TaVB$_4$ (space group P6/mmm) by r2SCAN+rVV10 -> V/N 8 Å³/atom
NdMn$_4$Si$_2$ (space group P4$_2$/mnm) by r²SCAN -> V/N 17 Å³/atom
BiSc$_3$Te$_2$ (space group R-3m) by r2SCAN+rVV10 -> V/N 26 Å³/atom
Fe3Co4Si (space group I-4m2) by r²SCAN -> V/N 11 Å³/atom
LiRhBi$_2$ (space group Cmcm) by r²SCAN -> V/N 23 Å³/atom
ZrCuSn$_2$ (space group P4/nmm) by r²SCAN -> V/N 20 Å³/atom
TiV$_3$F$_4$ (space group Pm-3m), spin-paired calculation by r²SCAN -> V/N 11 Å³/atom
Bi2TeSe5 (space group Cmcm) by r2SCAN+rVV10 -> V/N 33 Å³/atom
LiNiMnO$_4$ (space group Imma) by r²SCAN -> V/N 9 Å³/atom
ZnGa$_2$SnP$_4$ (space group I-42m) by r²SCAN -> V/N 21 Å³/atom
AgZnGaSe$_3$ (space group I-42d) by r2SCAN+rVV10 -> V/N 24 Å³/atom
Cs16Cu15AuSe16 (space group C2/m) by HSEsol -> V/N 33 Å³/atom